[r²SCAN] tetragonal In2BaTe4 in I422, no. 97: energy of formation = -0.97 eV per atom
[r²SCAN] Mn2VPN4 in P21 (remark: the magnetic order is undecided): net moment = 0.00 μB per atom
[HSE] rhombohedral Sc2LiRbS4 in R-3m, no. 166: computed band gap = 2.63 eV
[r2SCANh] trigonal OsCrCeO6 in P312, no. 149: computed least direct gap = 1.91 eV, density = 7.26 g/cm³
[r²SCAN] CaZn2 in Imma: density = 4.58 g/cm³, energy above competing phases = -37 meV/atom, states at Fermi level = 0.45 per eV per atom
[r2SCAN+rVV10] tetragonal NiLaNaO4 in P4/nmm, no. 129: density = 5.58 g/cm³, energy above competing phases = 127 meV/atom, cohesive energy = 5.18 eV/atom, states at Fermi level = 0.17 per eV per atom
[r2SCAN+rVV10] cubic Cu3K2SiF12 in Pn-3m, no. 224: net moment = 0.00 μB per atom
[PET-MAD, by classical dynamics] KYBe4N4 in I4/mcm, temperature: 1600: mean linear thermal expansion from 300 K to 1600 K in dynamics under a universal potential = 17.9 10⁻⁶/K
[r²SCAN] hexagonal Ti8Ge in P-62m, no. 189: density = 4.96 g/cm³, energy above competing phases = 70 meV/atom, cohesive energy = 4.75 eV/atom, states at Fermi level = 0.93 per eV per atom
[r²SCAN] hexagonal Be3Pt2La in P6/mmm, no. 191: net moment = 0.00 μB per atom
[HSE] K3Au3Bi2 in Pmmn: computed least direct gap = 0.99 eV
[GGA-PBE] monoclinic lanthanum nickel manganese oxide: computed least direct gap = 0.99 eV
[r²SCAN] orthorhombic AlKICl3 in Pnma, no. 62: density = 2.48 g/cm³, cohesive energy = 3.40 eV/atom
[r2SCAN+rVV10] TlCaCl3 in Pnma: energy of formation = -2.18 eV per atom
[r2SCAN+rVV10] triclinic K3As7 in P-1, no. 2: computed least direct gap = 1.69 eV
[r²SCAN] MgZr2Nb5 in P4/mmm: density = 7.02 g/cm³, energy above competing phases = 33 meV/atom, cohesive energy = 5.62 eV/atom, states at Fermi level = 1.31 per eV per atom
[the free ion's multiplets] tetragonal EuSb2O4I in P4/mmm, no. 123: free f ion's effective moment at 300 K = 3.1 μB
[r2SCAN with independent particles and HSE06's gap, where absorption reaches 1 per μm] rhombohedral BeK4P2 in R-3m, no. 166, gap: HSE06, wavelength: 589, thickness: 500 (remark: 0.76 eV above the gap): photon energy at which absorption reaches 1 per μm = 2.62 eV
[r2SCAN+U] Y2MnRuO7 in Imma: largest atomic moment = 2.91 μB, magnetisation = 0.09 T, size of the spin polarisation at Fermi level = 100 %, lead of parallel spins over the best other order = -66 meV per magnetic atom
[r²SCAN] hexagonal SnRh3 in P6_3/mmc, no. 194: energy of formation = -0.27 eV per atom
[r²SCAN] Na2NiN in P2/c: volume = 15.1 Å³ per atom
[GGA-PBE] orthorhombic Fe2Li5N4 in I222, no. 23: density = 3.22 g/cm³, energy above competing phases = 18 meV/atom, cohesive energy = 3.94 eV/atom
[r2SCAN+rVV10] tetragonal Cs2GeRnF6 in I4/mmm, no. 139: energy of formation = -2.74 eV per atom
[r²SCAN] rhombohedral Ga8Pd9La2 in R-3m, no. 166: density = 9.20 g/cm³, cohesive energy = 4.27 eV/atom, states at Fermi level = 0.51 per eV per atom
[r²SCAN] tetragonal TiZrSi in I4/mmm, no. 139: energy of formation = -0.83 eV per atom
[HSE] RbHoSe2 in R-3m (remark: 4f levels left out): computed least direct gap = 3.57 eV
[r²SCAN] tetragonal Ag2Li2O3 in I-4m2, no. 119: energy of formation = -0.88 eV per atom
[r²SCAN] tetragonal CrSrO2 in P4/mmm, no. 123: energy of formation = -2.52 eV per atom
[r²SCAN] tetragonal Mn2OSe in I-42d, no. 122: lead of parallel spins over the best other order = -233 meV per magnetic atom
[HSE] monoclinic Ag2F5 in C2/m, no. 12: computed band gap = 1.35 eV
[HSE] tetragonal caesium tin bromide in I4/mcm, no. 140: computed band gap = 0.93 eV
[r²SCAN] orthorhombic PdK2Sb2 in Cmcm, no. 63: volume = 34.7 Å³ per atom